Calculated properties

| crystal | symmetry | functional | heat of formation [eV/atom] |
|---|---|---|---|
| PtIn | P63/mmc | r2SCAN | -0.63 |
| Zr19N20 | #11 | r2SCAN | -1.91 |